DFT-PBEsol gives PtIrGeSi (space group Pmn21) a mean atomic volume of 15.1 Å³/atom.

rigid-ion Morse (force field) predicts that SnZnO3 (space group R32) (-1% (0001) biaxial strain) has a mean atomic volume of 11.0 Å³/atom.